At the r²SCAN level, a neutral Al vacancy in Sc$_{2}$GaAlN$_{4}$ in I-4 (32-atom supercell, elemental reference states) shows a formation energy of 10.03 eV.
According to r²SCAN+D3(BJ), a neutral Ag self-interstitial in AgCu$_{2}$BiF$_{8}$ in I422 (24-atom supercell, elemental reference states) has a formation energy of 1.54 eV.
According to PBEsol, a neutral Cl vacancy in Rb2CaCl2I2 in I4/mmm (35-atom cell, from the pure elements) has a formation energy of 4.44 eV.
At the MS0 level, a neutral Cu self-interstitial in CaLaCuTe$_{3}$ in Cmcm (36-atom supercell, elemental reference states) (remark: doubtful: it includes the strain energy of another functional's geometry) shows a formation energy of 1.20 eV.
At the HSE06 level, a neutral S vacancy (next to 3 Cr and 1 Cu) in CuCoCr$_{4}$S$_{8}$ in F-43m (28-atom supercell, elemental reference states) (remark: doubtful: it includes the strain energy of another functional's geometry) shows a formation energy of 1.43 eV.
At the SOGGA11 level, a neutral Ge-on-Rh antisite in YRhGe in Pnma (24-atom cell, from the pure elements) (remark: doubtful: it includes the strain energy of another functional's geometry) shows a formation energy of 1.22 eV.
At the SevenNet-0 (machine-learned potential) level, neutral Al on the Hf site in Hf$_{2}$IrAl$_{8}$ in P4/mmm (33-atom supercell, elemental reference states) shows a formation energy of 1.75 eV.
According to PET-OMAD-S (machine-learned potential), a neutral N vacancy (site 1 of 4) in Hf7ZrN8 in P-1 (32-atom cell, from the pure elements) has a formation energy of 3.20 eV.
At the r²SCAN level, a neutral N vacancy in BaPdN in P4$_{2}$/mmc (24-atom supercell, elemental reference states) shows a formation energy of 1.67 eV.
At the PBEsol level, a neutral Al-on-Nb antisite in AlNbO4 in F-43m (24-atom cell, from the pure elements) shows a formation energy of 5.22 eV.
According to MACE-MPA-0 (machine-learned potential), a neutral Ru vacancy in TiRuZn in I4mm (27-atom supercell, elemental reference states) has a formation energy of 2.23 eV.
At the HSE06 level, a neutral Ni vacancy (site 1 of 4) in Sc$_{3}$Ni$_{7}$P$_{4}$ in C2/m (28-atom supercell, elemental reference states) (remark: doubtful: it includes the strain energy of another functional's geometry) shows a formation energy of 1.34 eV.
According to LDA, a neutral Ni vacancy (9-fold site) in Sc$_{3}$Ni$_{2}$In$_{4}$ in P-6 (27-atom supercell, elemental reference states) (remark: doubtful: it includes the strain energy of another functional's geometry) has a formation energy of 1.73 eV.
At the PET-OMat-S+D3(BJ) (machine-learned potential) level, a neutral Se vacancy (site 7 of 7) in HfSn$_{4}$S$_{3}$Se$_{7}$ in P3m1 (45-atom supercell, elemental reference states) shows a formation energy of 1.33 eV.
At the HSE06 level, a neutral Ga vacancy (site 5 of 5) in Y$_{2}$PdGa$_{7}$ in P-4m2 (30-atom supercell, elemental reference states) (remark: doubtful: it includes the strain energy of another functional's geometry) shows a formation energy of -0.10 eV.
At the HSE06 level, a neutral Mo vacancy in NbMoN in P4/nmm (24-atom supercell, elemental reference states) (remark: doubtful: it includes the strain energy of another functional's geometry) shows a formation energy of 3.89 eV.